- a-In2O3, In atom (bonded to 6 O; 3.41 Å from the defect) at an O vacancy (charge +2; the missing O was bonded to 3 In; nearest metals In at 2.1 Å, In at 2.2 Å, In at 2.5 Å, In at 3.4 Å and In at 3.8 Å): LAK on r2SCAN geometries (remark: such values missed their lab check, which had only other elements; a learned potential made the glass) C_Q(¹¹⁵In) 202 MHz
- bare Ge(100), with buckled dimers (p(2×2)), surface Ge atom (bonded to 3 Ge, and to W of the adsorbate; 0.4 Å below the adsorbate-free surface's top heavy atom; one of 2 alike) beside the adsorbed product of the step WF5* → WF4* + F* (earlier: WF6 dissociates at its bond to F), coverage 0.78 per nm²: r2SCAN on r2SCAN+rVV10 geometries (remark: the product may have lower forms; less sure, as electrons probably drifted into a level that the hole pulls down) Q_Bader of Ge (final state, incl. core-hole charge) -0.34 e